Computed values

SiFI adsorbate on Mo₅Si₃(110), Si-terminated was studied in r2SCAN+rVV10//rev-vdW-DF2 (remark: the same calculation in rev-vdW-DF2 missed its lab check), where its energy of formation from HF(g), SiH₄(g), HI(g) and H₂(g) equals -3.14 eV.
Within RPBE//rev-vdW-DF2, cyclo[C(CH)CHCHCHCH] adsorbed on Rh(100) (remark: the same calculation in rev-vdW-DF2 missed its lab check) is found to have a formation energy ΔEf with respect to gaseous CH₄ and H₂ of 6.93 eV.
Within HISS, O vacancy near the amorphous La₂O₃/amorphous SiO₂ interface (3.1 Å from interface 1 on the amorphous La₂O₃ side, bonded to 4 La atoms, EF at the valence-band top of amorphous La₂O₃, relative to molecular O₂) (remark: one site in one model; not checked against measurements) is found to have a ΔHf (q = +1) of 1.45 eV and a ΔHf (q = 0) of 6.10 eV.
a-In-Ga-Zn-O (In:Ga:Zn = 2:1:1) containing an O_i defect (site hosting a peroxo group at defect charge 0, one O neighboring Ga at 2.05 Å and In at 2.49 and 2.60 Å, its partner In at 2.15 and 2.21 Å, Fermi level at the bottom of the conduction band, with respect to 1/2 O₂) was studied in DD-PBE0 (remark: a learned potential made the glass; not checked against measurements, and a related check on crystals missed; a single hole may be bound too weakly; one site in one model; a lower form of another sort isn't counted), where its charged-state formation energy (q = -1) equals 0.43 eV.
Within r2SCAN, interstitial O in amorphous In-Ga-Zn oxide (In:Ga:Zn = 2:1:2) (at a site where it rests at charge 0 as a peroxide ion, with O bonded to Ga at 1.97 Å, In at 2.24 Å, and O bonded to Zn at 1.98 Å, Zn at 2.00 Å, Zn at 2.43 Å, Fermi level at the conduction band minimum, against ½O2) (remark: a learned potential made the glass; not checked against measurements, and a related check on crystals missed; one site in one model; includes a lasting rearrangement of the glass) is found to have a charged-state formation energy (q = 0) of 0.58 eV.
Within r2SCAN+rVV10//rev-vdW-DF2, Al(acac) adsorbed on Al-terminated NiAl(100) (acac: acetylacetonate) (remark: the same calculation in rev-vdW-DF2 missed its lab check) is found to have a ΔEf [Al(s), CH₄(g), H₂O(g), H₂(g) reference] of 2.41 eV.
a Ga vacancy near the interface of pseudomorphic Al0.5Ga0.5N on GaN(0001) (4.2 Å into the GaN from interface 2, the N face, (000-1), of GaN against Al0.5Ga0.5N, at a site bonded to 4 N, Fermi level at the VBM of GaN, against α-Ga) was studied in HSE06 (remark: one site in one model; a broken-symmetry spin state; a hybrid's energy for a metal is a doubtful reference; not checked against measurements), where its ΔHf (q = +1) equals 7.14 eV.
SiH3 adsorbed on Ru(0001) precovered with 1.3 hfac per nm² (1.59 nm² cell, hfac: hexafluoroacetylacetonate) was studied in rev-vdW-DF2 (remark: this method missed its lab check on clean surfaces), where its formation energy ΔEf with respect to gaseous SiH₄ and H₂ equals -2.62 eV.
Within RPBE//rev-vdW-DF2, NH2NH adsorbed on Ir(211) precovered with 1.6 hfac per nm² (1.82 nm² cell, hfac: hexafluoroacetylacetonate) (remark: the same calculation in rev-vdW-DF2 missed its lab check on clean surfaces) is found to have a formation energy ΔEf with respect to gaseous NH₃ and H₂ of 0.64 eV.
C interstitial near the interface of SiO₂ on the (0001) and (000-1) faces of 4H-SiC, model 3 (1.5 Å into the 4H-SiC from interface 1, the Si face, (0001), of 4H-SiC against SiO2, bonded to 2 C + 1 Si at charge +2, bonded to 1 C + 3 Si at charge -2, Fermi level at the VBM of 4H-SiC, against graphite) was studied in HSE06 (remark: one site in one model; the defect moves or rebonds away from this site; its depth differs with its charge; not checked against measurements), where its ΔHf (q = +1) equals 3.31 eV.
Within rev-vdW-DF2, SiH3SiH2 adsorbed on Si-terminated Mo3Si(110) precovered with 14.8 F per nm² (1.35 nm² cell) (remark: this method missed its lab check on clean surfaces; the surface itself rearranges; the layer rearranges into a higher form than its reference, and a lower one may exist; the layer has a lower arrangement that the search missed; may include a further rebuilding of the surface) is found to have a formation energy ΔEf with respect to gaseous SiH₄ and H₂ of -0.12 eV.
interstitial H near the interface of SiO2 on Si0.75Ge0.25(110) strained to Si (4.3 Å into the amorphous SiO2 from interface 1, bonded to 1 Si at charge +1, bonded to 1 Si at charge -1, Fermi level at the VBM of Si0.75Ge0.25, against H2 molecules) was studied in r2SCAN (remark: one site in one model; not checked against measurements), where its ΔHf (q = 0) equals 2.26 eV.
adsorbed Al(CH₃)₂ on the Al-terminated (001) surface of θ-CuAl₂ with a 1-dimethylamino-2-propoxide (dmap) precoverage of 2.2 per nm² (1.83 nm² cell, dmap: 1-dimethylamino-2-propoxide) was studied in rev-vdW-DF2 (remark: this method missed its lab check on clean surfaces; the surface itself rearranges), where its formation energy referenced to solid Al and gas-phase CH₄ and H₂ equals 0.87 eV.
Within HISS, an interface-near V_Ge in pseudomorphically strained Ge on Si(001) (distance to interface 1: 2.2 Å, within Ge, site coordination: 4 Ge, Fermi level: Ge VBM, reference phase: Ge) (remark: one site in one model; not checked against measurements) is found to have a ΔHf (q = 0) of 2.65 eV, a ΔHf (q = -1) of 2.83 eV and a ΔHf (q = -2) of 3.35 eV.
Within HSE06, Ge_Si near the a-SiO₂/a-InGaZnO₄ interface (5.7 Å into the amorphous SiO2 from interface 2, at a site bonded to 4 O, Fermi level at the VBM of amorphous InGaZnO4, against Ge and Si) (remark: one site in one model; not checked against measurements) is found to have a ΔHf (q = 0) of 3.86 eV.
Within rev-vdW-DF2, CC(O)CC(CF₂)O on Al/Cu-terminated η2-CuAl(001) (axis setting b < c < a) (remark: this method missed its lab check) is found to have an energy of formation from CH₄(g), H₂O(g), HF(g) and H₂(g) of 8.18 eV.
chlorine interstitial in low-density a-InGaZnO₄ with a density of 5.24 g cm⁻³ (at a site where it rests at charge -1 as a chloride ion, with Cl bonded to In at 2.60 Å, Fermi level at the conduction band minimum, against ½Cl2) was studied in HSE06 (remark: a learned potential made the glass; not checked against measurements; one site in one model), where its charged-state formation energy (q = -1) equals -1.18 eV.
Within r2SCAN+rVV10//rev-vdW-DF2, atomic Al adsorbed on Al/Co-terminated CoAl(110) precovered with 14.3 Al per nm² (0.91 nm² cell) (remark: the same calculation in rev-vdW-DF2 missed its lab check on clean surfaces; the slab's lower magnetic state isn't used) is found to have a formation energy relative to Al(s) of 0.00 eV and an adsorption energy penalty vs. the clean surface (positive = weaker binding) of 0.54 eV.
Within HISS, Cl on O's site in amorphous Ga-Zn oxide (Ga:Zn = 1:1) (at an O site originally bonded to Ga at 1.85 Å, Ga at 1.89 Å, Zn at 1.97 Å, Fermi level at the conduction band minimum, against ½Cl2 and ½O2) (remark: a learned potential made the glass; not checked against measurements; one site in one model; includes a lasting rearrangement of the glass) is found to have a charged-state formation energy (q = -1) of 2.93 eV.
Within r2SCAN, interstitial H near the interface of SiO2 on relaxed Si0.25Ge0.75(001) (5.7 Å into the amorphous SiO2 from interface 2, bonded to 1 O at charge +1, bonded to 1 Si at charge -1, Fermi level at the VBM of Si0.25Ge0.75, against H2 molecules) (remark: one site in one model; not checked against measurements) is found to have a ΔHf (q = +1) of 1.82 eV and a ΔHf (q = 0) of 2.32 eV.
As-on-Al substitution close to the Al₂O₃/In₀.₅Ga₀.₅As(001) interface, In₀.₅Ga₀.₅As cation-terminated (2.1 Å into the amorphous Al2O3 from interface 1, the upper cation-terminated (001) face of In0.5Ga0.5As against Al2O3, at a site bonded to 6 O, Fermi level at the VBM of In0.5Ga0.5As, against grey As and fcc Al) was studied in HISS (remark: one site in one model; a hybrid's energy for a metal is a doubtful reference; not checked against measurements), where its ΔHf (q = +2) equals 5.96 eV and its ΔHf (q = +1) equals 6.93 eV.
Within r2SCAN, a Ga-site vacancy close to the interface of SiO₂ on the polar Al₀.₂₅Ga₀.₇₅N faces (3.2 Å into the Al0.25Ga0.75N from interface 1, the metal face, (0001), of Al0.25Ga0.75N against SiO2, at a site bonded to 4 N, Fermi level at the VBM of Al0.25Ga0.75N, against α-Ga) (remark: one site in one model; a broken-symmetry spin state; not checked against measurements) is found to have a ΔHf (q = +1) of 7.03 eV.
Ta_Hf near the a-HfO₂/a-SiO₂ interface (0.1 Å into the amorphous HfO2 from interface 2, at a site bonded to 7 O, Fermi level at the VBM of amorphous HfO2, against bcc Ta and hcp Hf) was studied in HISS (remark: one site in one model; includes a wider rearrangement of the stack; a hybrid's energy for a metal is a doubtful reference; not checked against measurements), where its ΔHf (q = +1) equals -1.65 eV, its ΔHf (q = 0) equals 3.17 eV and its ΔHf (q = -1) equals 7.99 eV.
Within r2SCAN, a near-interfacial V_Ge center in a GeO₂-on-Ge(001) stack (distance to interface 2: 8.4 Å, within Ge, site coordination: 4 Ge, Fermi level: Ge VBM, reference phase: Ge) (remark: one site in one model; not converged with the cell's size; not checked against measurements) is found to have a ΔHf (q = +1) of 3.36 eV, a ΔHf (q = -1) of 2.76 eV, a ΔHf (q = -2) of 2.76 eV and a ΔHf (q = -3) of 3.24 eV.
N_O near the a-HfO₂/a-InGa₃Zn₂O₈ interface (0.6 Å into the amorphous InGa3Zn2O8 from interface 1, at a site bonded to 1 Ga + 1 Hf + 1 Zn, Fermi level at the VBM of amorphous InGa3Zn2O8, against N2 molecules and O2 molecules) was studied in r2SCAN (remark: one site in one model; includes a wider rearrangement of the stack; not converged with the cell's size; not checked against measurements), where its ΔHf (q = +4) equals -1.76 eV, its ΔHf (q = +3) equals -0.62 eV, its ΔHf (q = +2) equals 0.75 eV and its ΔHf (q = +1) equals 2.61 eV.
interstitial H near the interface of Si3N4 on the polar faces of Al0.25Ga0.75N (0.1 Å into the amorphous Si3N4 from interface 2, the N face, (000-1), of Al0.25Ga0.75N against Si3N4, bonded to 1 N at charge +1, bonded to 1 Si at charge -1, Fermi level at the VBM of Al0.25Ga0.75N, against H2 molecules) was studied in HSE06 (remark: one site in one model; not checked against measurements), where its ΔHf (q = +1) equals -3.59 eV.
O interstitial close to the Si(001)/Al₂O₃ interface (0.6 Å into the Si from interface 2, the lower (001) face of Si against Al2O3, bonded to 2 Si at charge 0, bonded to 2 Al at charge -2, Fermi level at the VBM of Si, against O2 molecules) was studied in r2SCAN (remark: one site in one model; not converged with the cell's size; its depth differs with its charge; not checked against measurements), where its ΔHf (q = -2) equals -1.62 eV.
Within RPBE//rev-vdW-DF2, atomic C adsorbate/RuAl(110) (mixed Al/Ru termination) (remark: the same calculation in rev-vdW-DF2 missed its lab check) is found to have a formation energy ΔEf with respect to gaseous CH₄ and H₂ of 1.55 eV.
Al(N(CH3)2) adsorbed on Al/Rh-terminated RhAl(110) precovered with 11.9 Al per nm² (supercell area of 1.01 nm²) was studied in r2SCAN+rVV10//rev-vdW-DF2 (remark: the same calculation in rev-vdW-DF2 missed its lab check on clean surfaces), where its ΔEf [Al(s), CH₄(g), NH₃(g), H₂(g) reference] equals 0.80 eV and its adsorption energy penalty vs. the clean surface (positive = weaker binding) equals 0.73 eV.
H interstitial near the o-Hf₀.₅Zr₀.₅O₂(100)/a-Al₂O₃ interface (0.9 Å into the orthorhombic Hf0.5Zr0.5O2 from interface 2, bonded to 1 O at charge +1, bonded to 1 Al + 1 Hf + 1 Zr at charge -1, Fermi level at the VBM of orthorhombic Hf0.5Zr0.5O2, against H2 molecules) was studied in r2SCAN (remark: one site in one model; not checked against measurements), where its ΔHf (q = +1) equals -1.89 eV and its ΔHf (q = -1) equals 3.84 eV.
Within HISS, O interstitial near the o-Hf₀.₅Zr₀.₅O₂(100)/a-SiO₂ interface (1.2 Å into the amorphous SiO2 from interface 1, bonded to 1 O + 1 Si at charge +2, bonded to 1 Hf + 1 Si at charge -2, Fermi level at the VBM of orthorhombic Hf0.5Zr0.5O2, against O2 molecules) (remark: one site in one model; not converged with the cell's size; not checked against measurements) is found to have a ΔHf (q = -2) of 6.81 eV.
Within HSE06, O vacancy near the amorphous La₂O₃/amorphous HfO₂ interface (distance to interface 2 = 0.4 Å, in a-HfO₂, neighbors 3 × Hf, 1 × La, EF − E_VBM(a-La₂O₃) = 0, μ from the O₂ molecule) (remark: one site in one model; not checked against measurements) is found to have a ΔHf (q = 0) of 6.40 eV and a ΔHf (q = -1) of 10.56 eV.